Formula; Case; Theory; Remark; Base-10 logarithm of the Arrhenius A factor for reaction from the adsorbed precursor state in s⁻¹ at 250 °C; log10 of the first-order rate constant for reaction of the adsorbed species, in s⁻¹, at 250 °C
amorphous SiO2 surface with an OH density of 4.1 nm⁻²; "reaction O-H* + Ru(tmm)(CO)3 → O-Ru(CO)3(tmm·H)* (Ru(tmm)(CO)3 = tricarbonyl(trimethylenemethane)ruthenium) at a full inhibitor layer of acetic acid (bound by AcOH + OH* → C2H3O2* + H2O; 3.4 per nm²), 10 Pa gas pressure, 1.45 nm² cell"; transition-state theory on r2SCAN+rVV10; "not checked against measurements; an unconfirmed saddle; one patch of a glass that a learned potential made; the slab has a lower form; with estimated vibrations"; 11.9; -4.9